Simulation summary

| Crystal | Symmetry | Functional | Result | experiment |
|---|---|---|---|---|
| BiAsTeSe2 | R3m | HSE06 hybrid DFT | computed E$_{g}$^dir 0.46 eV; computed band gap in the presence of spin-orbit coupling 0.00 eV | - |
| minrecordite (CaZnC$_{2}$O$_{6}$) | - | HSE06 hybrid DFT | computed E$_{g}$^dir 7.09 eV; ρ 3.46 g/cc; energy above the convex hull of competing phases 11 meV/atom | density 3.44 g/cm³ (minrecordite) |
| Mg2CdZnSe4 | Pmn21 | r2SCAN meta-GGA | computed E$_{g}$^dir 2.31 eV | - |
| TiAg$_{2}$O$_{3}$ | C2/c, #15 | HSE06 hybrid DFT | computed E$_{g}$^dir 2.69 eV; computed band gap in the presence of spin-orbit coupling 2.61 eV | - |
| β-HfNI | - | HSE06 hybrid DFT | computed E$_{g}$^dir 3.00 eV; computed band gap in the presence of spin-orbit coupling 1.30 eV | - |
| AlTeBr | Pnnm | HSE06 hybrid DFT | computed E$_{g}$^dir 3.68 eV | - |
| Sr$_{2}$PoO | P4/nmm, #129 | HSE06 hybrid DFT | computed E$_{g}$^dir 2.63 eV | - |
| V$_{2}$SiO$_{5}$ | P$\bar{1}$, #2 | HSE06 hybrid DFT | computed E$_{g}$^dir 3.01 eV | - |
| Tl$_{2}$HgTe | R$\bar{3}$m, #166 | HSE06 hybrid DFT | computed E$_{g}$^dir 1.25 eV; computed band gap in the presence of spin-orbit coupling 0.00 eV | - |
| akermanite MgCa$_{2}$Si$_{2}$O$_{7}$ | - | r2SCAN meta-GGA | computed E$_{g}$^dir 5.71 eV | - |
| AgTaS3 | Cmcm | HSE06 hybrid DFT | computed E$_{g}$^dir 0.81 eV; computed band gap in the presence of spin-orbit coupling 0.41 eV | - |
| Lu2Sn2O7 | Fd-3m | HSE06 hybrid DFT | computed E$_{g}$^dir 4.42 eV; computed band gap in the presence of spin-orbit coupling 4.40 eV | - |